First-principles data

[Sc(OH)2(H2O)4]+ in water, oct., spin mult. 1 / ωB97M-V/SMD//B3LYP-D4 with no outer waters (remark: a structure keeps a stray imaginary mode) / partial charge on Sc from IAO population analysis 1.37 e / mean IAO charge of the aqua ligands 0.17 e / mean IAO charge of the hydroxo ligands -0.52 e / most positive IAO partial charge among the hydrogen atoms 0.438 e